{"formula": "SrSn2Te3", "sg": "P-3m1", "xc": "r2SCAN", "crystal density [g/cc]": 5.679, "mean NN distance [Å]": 3.236, "unit cell dimension a [Å]": 4.594, "c-axis lattice parameter [Å]": 11.32, "mean bond length between the Sr site and its 6 nearest neighbours [Å]": 3.330}
{"formula": "In2Ga2S3Se", "sg": "Cm", "xc": "HSE06+D3(BJ)", "remark": "without LO-TO splitting", "highest-frequency Γ mode without LO–TO splitting [cm^-1]": 351}
{"formula": "SnHgAu2SeTe3", "sg": "Cm", "xc": "PBEsol", "crystal density [g/cc]": 7.841, "mean NN distance [Å]": 2.642, "unit cell dimension a [Å]": 8.973, "b-axis lattice constant [Å]": 8.963, "c-axis lattice parameter [Å]": 7.619, "∠(a, c) of the conventional cell [degrees]": 125.7}
{"formula": "Cd3HgO4", "sg": "Pmmm", "xc": "PBEsol", "volume per atom [A^3/atom]": 13.2}
{"formula": "GaCuPt2", "sg": "Pmmm", "xc": "HSE06", "remark": "without LO-TO splitting", "highest-frequency Γ mode without LO–TO splitting [cm^-1]": 208}
{"formula": "Mn2TbB2", "sg": "I4/mmm", "xc": "HSE06", "remark": "not the ground state; doubtful", "volume per atom [A^3/atom]": 14.0}
{"formula": "In2Rh", "sg": "Cmc2_1", "case": "uniaxial strain ε = +3% along [001]", "xc": "r2SCAN", "lowest ω_opt(Γ) (< 0 if imaginary) [cm^-1]": 33.03}
{"formula": "Ti3MoGe2", "sg": "P-3m1", "xc": "HSE06", "average DOS within approximately ±0.2 eV of the Fermi level [states/eV per atom]": 0.541}
{"formula": "Zn2Hg3Te5", "sg": "I-4m2", "case": "uniaxial strain ε = +2.4% along [001]", "xc": "HSE06", "volume per atom [A^3/atom]": 32.9}
{"formula": "gamma′-Co4N", "case": "(111)-plane biaxial strain: -3%", "xc": "PBEsol", "volume per atom [A^3/atom]": 9.6}
{"formula": "Al4PtNi", "sg": "P2/m", "xc": "r2SCAN", "average DOS within approximately ±0.4 eV of the Fermi level [states/eV per atom]": 0.319}
{"formula": "WNbTe4", "sg": "Cm", "xc": "r2SCAN+rVV10", "lowest ω_opt(Γ) (< 0 if imaginary) [cm^-1]": 81.86}